| Formula | Functional | Remark | Adsorption energy from the free atom (negative if bound) [eV] |
|---|---|---|---|
| single Ru adatom on a bilayer of Cu adopting the in-plane lattice of Ru(0001) | RPBE | the same calculation in r2SCAN+rVV10 missed its lab check on metal adatoms; the adatom is metastable, as it's lower once it enters or rearranges the surface; the added element's arrangement is assumed | -2.836 |
| isolated Ru adatom on Cu(111) with 25% Sn in the top layer | DFT (PBEsol) | the same calculation in r2SCAN+rVV10 missed its lab check on metal adatoms; functionals disagree on its spin; the added element's arrangement is assumed | -4.717 |